Computed values

Sr2MgIn3Al4 (P-4m2), Cd substituting for Al (site 1 of 3), 1 in 16 | TM (remark: doubtful: it includes the strain energy of another functional's geometry) | substitution energy E_sub -0.25 eV
HfZrSSe3 (Cm), nanosheet, layer count 3 | HISS (remark: doubtful) | EA 5.08 eV
RbPd2F5 (Imma), neutral vacancy on the F sublattice (VF) (site 2 of 2), cell size N_atoms = 32 | r2SCAN | density of electronic states g(E) within roughly 0.4 eV on either side of the Fermi level 0.299 states/eV per atom
TiNi2Cu (P4/mmm), (110) surface plane, 4.3 Å thick layer | vdW-DF3-opt1 | WF 4.68 eV
Mo4RuPt2Ni (Amm2) | PBEsol | density of electronic states g(E) within roughly 0.4 eV on either side of the Fermi level 0.952 states/eV per atom
NiBi2O6 (Pnnm), neutral vacancy on the Ni sublattice (VNi), cell size N_atoms = 36 | LDA | density of electronic states g(E) within roughly 0.4 eV on either side of the Fermi level 0.269 states/eV per atom
TiGe (Cmcm), (001) surface, 16.5 Å film | r2SCAN | density of electronic states g(E) within roughly 0.2 eV on either side of the Fermi level 0.507 states/eV per atom
Ag2PO4 (I4/mmm), neutral interstitial H (H_{i}), relative to the pure elements, supercell of 28 atoms | SevenNet-l3i5 (machine-learned potential) | E_form -1.63 eV
Ba3Sr (C2/m) | r2SCAN | density of electronic states g(E) within roughly 0.2 eV on either side of the Fermi level 1.619 states/eV per atom
Nb2Mo3S7Se3 (Cm), nanosheet, layer count 2 | optB88-vdW (remark: doubtful) | WF 6.08 eV
Nb2CrFe3 (R-3m), Mo-for-Cr substitution (MoCr), 1-in-4 replacement | PBEsol | density of electronic states g(E) within roughly 0.4 eV on either side of the Fermi level 1.321 states/eV per atom
Sc2N (I41/amd), (001) surface, 7.1 Å film | PBEsol | WF 2.88 eV
TaMo (P4/nmm), (100) surface plane, 9.6 Å thick layer | vdW-DF3-opt1 (remark: doubtful) | density of electronic states g(E) within roughly 0.2 eV on either side of the Fermi level 0.978 states/eV per atom
HfTi4N5 (I4/mmm), (110) surface plane, 6.4 Å thick layer | TM (remark: doubtful: it includes the strain energy of another functional's geometry) | γ_surf 1.63 J/m²
Ca3Au2AgIn3 (P-62m), (10-10) surface plane, 20.5 Å thick layer | r2SCAN | γ_surf 0.91 J/m²
Mg4Pt2GaSi (P-6m2), neutral antisite Pt on the Ga sublattice (PtGa), cell size N_atoms = 32 | PBEsol (remark: doubtful) | density of electronic states g(E) within roughly 0.4 eV on either side of the Fermi level 0.282 states/eV per atom
CoPt3Ni2 (C2/m), (100) surface plane, 12.9 Å thick layer | HSE06 | WF 4.75 eV
Sr4Ni2Pt6Si3Ge5 (Fmm2) | vdW-DF3-opt2 | density of electronic states g(E) within roughly 0.4 eV on either side of the Fermi level 0.527 states/eV per atom
Ru2Co (P-3m1), Pd-for-Ru substitution (PdRu), 1-in-18 replacement | SevenNet-0 (machine-learned potential) | substitution energy E_sub 0.29 eV
anti-ThCr2Si2-type La2BiO2, Ga-for-Bi substitution (GaBi), 1-in-5 replacement | HSE06 | density of electronic states g(E) within roughly 0.4 eV on either side of the Fermi level 0.201 states/eV per atom
Ti7Ni3 (P63mc) | r2SCAN | average volume per atom 15.2 A^3/atom
Fe4Co4PtNi (Amm2), (010) surface plane, 5.4 Å thick layer | PBEsol | magnetic moment per atom 1.95 μB per atom
zincblende beryllium polonide | PBEsol | c44 41.14 GPa | ν_H 0.237 | polycrystalline P-wave velocity 3.603 km/s | polycrystalline transverse sound velocity 2.116 km/s | Debye temperature derived from elastic moduli 240.1 K
rhombohedral bismuth triselenide (R-3m), Te-for-Se substitution (TeSe) (6-fold site), 1-in-21 replacement | r2SCANh+SOC | calculated widest band gap in the vicinity of the Fermi level 0.268 eV | calculated HOMO-LUMO gap 0.268 eV [measured: undoped Bi2Se3 (tetradymite, R-3m): band gap = 0.27 eV (298 K)]